Calculated properties

Crystal & Theory & Energy change in the hop [eV] & Migration barrier [eV] \\
\hline
P atom diffusing along Si(0)–Si(II)–O at the model B (001) Si–SiO$_2$ interface (entry 10, 2.33 Å Si–Si bond, 137° Si–O–Si angle) & PET-MAD (a learned potential) & 0.178 & 0.915 \\
silicon atom hopping along the O-Si⁴⁺-O linkage in model E of the amorphous SiO$_2$ network (around site 32, Si-O-Si bond angles of 120° and 133°) at a strain of +2.0% & PET-MAD (a learned potential) & 0.256 & 0.967 \\
sulfur diffusion via Si³⁺-O-Si⁴⁺ across site 25 (Si-O-Si bond angle of 153°) in model B of the +7.5%-strained SiO$_2$/Si(001) interface & PET-MAD (a learned potential) & 0.369 & 0.63 \\
As jump along Si(0)–Si(II)–O at a rough interface between Si(001) and SiO$_2$ (case 27, Si–Si distance 2.45 Å, Si–O–Si angle 142°) & PET-MAD (a learned potential) & 1.14 & 1.98 \\